We ran PBEsol on ZrNbWN3 (P-3m1) and found that its E_f is -1.09 eV per atom. When monoclinic Al4 As4 Ga1 In1 P2 (Cm, #8) is calculated with r2SCAN, the E_f is -0.58 eV per atom. We ran r2SCAN on tetragonal K2 Se4 Tl1 V1 (I-42m, #121) and found that its E_f is -1.05 eV per atom. When tetragonal Ba1 O9 Sr2 Zr3 (P4/mmm, #123) is calculated with r2SCAN, the E_f is -3.56 eV per atom. We ran HSE06 on tetragonal As1 Li2 Se4 Tl1 (I-42m, #121) and found that its E_f is -0.67 eV per atom. We ran SevenNet-0 (machine-learned potential) on rhombohedral O8 S1 Sb6 (R-3, #148) and found that its E_f is -1.21 eV per atom. When L11 AuCu is calculated with RPA@r2SCAN, the E_f is 0.00 eV per atom. Experimentally, AuCu (phase not stated) has a formation enthalpy of -4.46 kcal/mol (298.15 K). When monoclinic O6 Sn1 Sr2 Zr1 (C2/m, #12) is calculated with PBEsol, the E_f is -2.86 eV per atom. When tetragonal In1 O4 P1 (I-4, #82) is calculated with N12, the E_f is -2.03 eV per atom. We ran LDA on monoclinic ordered CsNa1.5Li0.5As0.5P0.5 (Pm, #6) and found that its E_f is -0.41 eV per atom. When trigonal Hf2 N4 Nb1 V1 (P3m1, #156) is calculated with r2SCAN+rVV10, the E_f is -1.58 eV per atom. We ran LAK on hexagonal O1 Se5 Ti6 (P-62m, #189) (remark: doubtful: it includes the strain energy of another functional's geometry) and found that its E_f is -1.17 eV per atom. When ZrSeS (Cm) is calculated with r2SCAN+D3(BJ), the E_f is -1.72 eV per atom. We ran AM05 on orthorhombic ordered Ta0.5Nb0.5GeSi (Amm2, #38) (remark: doubtful: it includes the strain energy of another functional's geometry) and found that its E_f is -0.43 eV per atom. We ran PBEsol on Pb2CGe (Fmm2) and found that its E_f is 0.64 eV per atom. When LaFeIrSi2 (I-4m2) is calculated with TM, the E_f is -0.88 eV per atom. We ran r2SCAN on orthorhombic O8 Pb1 Si2 Sn1 (Cmm2, #35) and found that its E_f is -1.99 eV per atom. When orthorhombic Cd1 In2 La3 Mg3 Sc3 (Imm2, #44) is calculated with HSE06, the E_f is -0.32 eV per atom. When tetragonal Ba1 N2 V1 (P4/nmm, #129) is calculated with HSE06, the E_f is -0.94 eV per atom. We ran MACE-MPA-0 (machine-learned potential) on orthorhombic Al6 Nb1 Zr1 (Cmmm, #65) and found that its E_f is -0.45 eV per atom. We ran optB88-vdW on Cu3Au-type VIr3 and found that its E_f is -0.49 eV per atom. We ran HSE06 on rhombohedral Bi1 In4 P1 Sb2 (R3m, #160) (remark: doubtful: it includes the strain energy of another functional's geometry) and found that its E_f is -0.16 eV per atom. We ran r2SCAN-L on tetragonal Pd1 Pt1 Sc1 Zn1 (I-4m2, #119) (remark: doubtful: it includes the strain energy of another functional's geometry) and found that its E_f is -0.88 eV per atom. When tetragonal Pt2 W1 (I4/mmm, #139) is calculated with PBEsol, the E_f is -0.23 eV per atom. When tetragonal Rh2 Ta1 W5 (P-4m2, #115) is calculated with r2SCAN, the E_f is 0.01 eV per atom. We ran LDA on monoclinic Ag2 Cs1 K1 S4 Zr1 (P2, #3) (remark: doubtful: it includes the strain energy of another functional's geometry) and found that its E_f is -1.10 eV per atom. We ran optB88-vdW on Hf3Te2Se (R32) and found that its E_f is -0.83 eV per atom. We ran PET-OMat-S (machine-learned potential) on orthorhombic B2 In1 Mn2 (Cmmm, #65) and found that its E_f is -0.19 eV per atom. When monoclinic Cu2 S1 Si1 Te3 Zn1 (Cm, #8) is calculated with PBEsol, the E_f is -0.22 eV per atom. When orthorhombic As1 Cd1 Sb1 Sn1 (I2_12_12_1, #24) is calculated with TM (remark: doubtful: it includes the strain energy of another functional's geometry), the E_f is 0.01 eV per atom. We ran PBEsol on MgHfIrAl (F-43m) and found that its E_f is -0.63 eV per atom. We ran vdW-DF3-opt2 on monoclinic Ga3 Sc4 Si5 (Cm, #8) and found that its E_f is -0.49 eV per atom.